An O atom (bonded to 1 Ga and 2 Zn; to 1 Ga and 3 Zn without the defect; 3.01 Å from the defect) at interstitial H (charge -1; as a hydroxyl; nearest metals Zn at 2.5 Å, Zn at 2.6 Å, In at 2.7 Å, Ga at 3.0 Å and Zn at 3.0 Å) in amorphous In-Ga-Zn oxide (In:Ga:Zn = 1:3:6) was studied in LAK on r²SCAN geometries (remark: such values missed their lab check; a learned potential made the glass; it may ionize in a larger cell; metals trap two of the electrons, and in HSE06 such forms are almost never as stable as charge +1; includes a lasting rearrangement of the glass), where its nuclear quadrupole coupling constant C_Q of ¹⁷O equals 3.78 MHz. An O atom (bonded to 1 In, 1 Ga and 1 Zn; 3.68 Å from the defect) at an O vacancy (charge 0; the missing O was bonded to 1 Ga and 3 Zn; nearest metals Ga at 1.5 Å, Zn at 1.5 Å, Zn at 2.6 Å, Zn at 2.7 Å and Ga at 3.6 Å) in glassy InGaZnO$_{4}$ was studied in DFT-r2SCAN (remark: such values missed their lab check; a learned potential made the glass), where its nuclear quadrupole coupling constant C_Q of ¹⁷O equals 4.90 MHz and its quadrupolar asymmetry parameter η$_{Q}$ equals 0.26.